Simulation summary

interstitial platinum within the layer of free-standing single-layer 2H-MoTe$_{2}$
functional: r2SCAN+rVV10
remark: not checked against measurements
binding energy of the free neutral atom to the sheet (positive if bound): 4.16 eV

interstitial palladium within the layer of free-standing single-layer 2H-MoSe$_{2}$
functional: r2SCAN+rVV10
remark: the same atoms are lower as another defect; not checked against measurements
binding energy of the free neutral atom to the sheet (positive if bound): -0.51 eV

Pt adatom defect on a suspended 1T-SnSe$_{2}$ monolayer
functional: HSE
remark: the adatom has sunk in, nearly as a split interstitial; not checked against measurements
binding energy of the free neutral atom to the sheet (positive if bound): 4.59 eV

In adatom defect on a suspended 1T-ZrSe$_{2}$ monolayer
functional: r2SCAN+rVV10
remark: depends on the cell's size; not checked against measurements
binding energy of the free neutral atom to the sheet (positive if bound): 2.48 eV

single F adatom on 2% biaxially tensile-strained freestanding monolayer 2H-MoS$_{2}$
functional: r2SCAN+rVV10
remark: not checked against measurements
binding energy of the free neutral atom to the sheet (positive if bound): 1.42 eV

substrate-free 1L 2H-WSe$_{2}$ with one Ga adatom
functional: r2SCAN+rVV10
remark: not checked against measurements
binding energy of the free neutral atom to the sheet (positive if bound): 0.94 eV

Cr adatom on free-standing monolayer black phosphorus
functional: HSE
remark: the same atoms are lower as another defect; not checked against measurements
binding energy of the free neutral atom to the sheet (positive if bound): 1.25 eV